| Crystal | Space group | Case | experiment | Functional | Remark | Result |
|---|---|---|---|---|---|---|
| tungsten carbide | #186 | constrained to the WN lattice | unstrained WC (P-6m2): Young's modulus 700 GPa (approximate); unstrained WC (hexagonal, P-6m2): shear modulus 282 GPa | PET-MAD-S 1.6 (machine-learned potential) | - | Voigt–Reuss–Hill shear modulus 62.41 GPa; polycrystalline Young's modulus (Hill) 176.1 GPa; C11 515.7 GPa; C12 203.7 GPa; C13 207.6 GPa; C33 734.6 GPa |
| Tl2SbBi | #115 | - | - | MS2 | - | DOS near EF (about ±0.2 eV) 0.154 states/eV per atom; mean carrier speed at the Fermi energy 5.673 10⁵ m/s |
| Cr2Fe3O8 (chromium iron oxide) | #64 | - | - | r2SCAN | - | max. atomic spin moment ms 3.990 μB |
| NbWTe4 | P-6m2 | - | - | rev-vdW-DF2 | - | volume 26.0 Å3/atom |
| HfTiVN3 (hafnium titanium vanadium nitride) | #107 | (001)-plane biaxial strain: +1.2% | - | MACE-MPA-0 (machine-learned potential) | - | volume 10.4 Å3/atom |
| Ir3Te5Se | Cm | - | - | LDA | - | DOS near EF (about ±0.2 eV) 0.205 states/eV per atom |
| rosiaite (lead metaantimonate) | - | (10-10)-plane biaxial strain: +2.4% | - | PBEsol | without LO-TO splitting | highest Γ-point phonon frequency 620 cm-1 |
| SnSeTe | - | atomically thin sheet, constrained to the MoSeTe lattice | - | PBE | doubtful | work function 5.44 eV |